Computed values

According to r²SCAN+rVV10, CsTaF6 (space group R-3m, #166) (remark: doubtful: it includes the strain energy of another functional's geometry) has an E_form of -3.50 eV atom⁻¹.